Calculated properties

UBr3F (C2/m) by r2SCAN+D4 => compression modulus 12 GPa
PtAl35N36 (platinum aluminum nitride) (P3m1) by r2SCAN => E_f -1.5 eV atom⁻¹
sulvanite-type copper vanadium telluride(211) slab by r2SCAN (remark: may be polar) => surface energy σ 0.6 J m-2
Fe14InGe (iron indium germanide) (P4/mmm) by r2SCAN => maximum local moment m_max 2.98 μB, saturation magnetization 2.18 T, abs(P(EF)) 47 %, energetic preference for ferromagnetism over the lowest-lying alternative ordering 46 meV per magnetic atom